r2SCAN+U run on MnOF in C2/m finished: zz component of the O electric-field-gradient tensor in its principal axis system = -8.71 ×10²¹ V/m², electric field gradient asymmetry η at the oxygen nucleus = 0.30, magnitude of e²qQ/h at the O site = 5.39 MHz, highest zero-field quadrupole resonance frequency of the O nuclei = 1.59 MHz, zz component of the F electric-field-gradient tensor in its principal axis system = -8.95 ×10²¹ V/m², electric field gradient asymmetry η at the fluorine nucleus = 0.69